Simulation summary

- initially clean NiSi(010) (Pnma setting, b the shortest axis) after adsorption of 14.2 F/nm², 1.13 nm² surface cell: r2SCAN+rVV10 (remark: a rebuilt layer, which a real surface needn't reach; from a provisional projection; the starting surface has a lower form) average Ni-Si back-bond ICOHP before surface modification (bonds that stay intact, surface Ni that receives 2 added F) -2.35 eV, average Ni-Si back-bond ICOHP after surface modification (unbroken bonds, surface Ni with 2 added F) -2.16 eV
- fluorite-type CoSi2 [Fm-3m], C on Si's site: RPBE (remark: not checked against measurements) algebraically smallest eigenvalue of P_ij, the elastic dipole tensor (positive if the crystal expands) -11.6 eV, intermediate eigenvalue of the elastic dipole tensor (positive for lattice expansion) -11.6 eV, highest principal component of the elastic dipole tensor, P_max (positive for expansion of the host) 1.9 eV
- Ru substituting for one Al atom at a depth of 1.1 Å in Al-terminated Al3Ti(110): rev-vdW-DF2 Δz of Ru from the topmost clean-surface atoms (positive outward) -1.34 Å, Ru displacement from the ideal lattice site 0.23 Å, nearest Ru–Ti separation 2.65 Å, nearest Ru–Al separation 2.73 Å, QTAIM charge of Ru -1.97 e, maximum host-atom displacement Δr_max 0.15 Å
- gaseous bis(acetylacetonato)tin (Sn(acac)2), C atom (bonded to O and 2 C; one of 4 alike), one molecule in free space: r2SCAN ΔSCF on r2SCAN+rVV10 geometries C 1s CEBE (vs. vacuum, calibrated to one measured line) 292.30 eV, C 1s CLS relative to C coordinated to 4 H in an isolated CH4 molecule 1.46 eV, ΔBE_initial(C 1s) vs. C bonded to 4 H in CH4(g) 2.92 eV, final-state term of ΔBE(C 1s) vs. gas-phase CH4 (reference C bonded to 4 H) -1.46 eV